compound & symmetry & method & result \\
\hline
Bi2NaKRb4 & P-6m2 & B1WC & computed minimum vertical band gap 0.495 eV \\
AlRu5Nb2 & Pmmm & r2SCAN & crystallographic density D_x 10.15 g cm⁻³; mean NN distance 2.669 Å; lattice constant a 3.546 Å; unit-cell parameter b 4.044 Å; c-axis lattice parameter 8.189 Å; mean distance between the aluminum site and the 12 closest atoms 2.788 Å \\